When LiCuZn2 intermetallic (space group #71) is calculated with r²SCAN, the electronic DOS in a window of about ±0.4 eV centered on the Fermi energy is 0.250 states/eV per atom. We ran HISS on Ca5MgLa4 intermetallic (space group #10) and found that its electronic DOS in a window of about ±0.4 eV centered on the Fermi energy is 0.960 states/eV per atom.